Computed values

1. gaseous Pt(CO)2(PMe3), name: dicarbonyl(trimethylphosphine)platinum: ωB97M-V without VV10//ωB97X-D3(BJ) (remark: not checked against measurements) mean electronic polarisability at zero frequency 19.9 Å³
2. gaseous Cu(MeCp)2, name: bis(methylcyclopentadienyl)copper: ωB97M-V without VV10//ωB97X-D3(BJ) (remark: not checked against measurements) mean electronic polarisability at zero frequency 26.3 Å³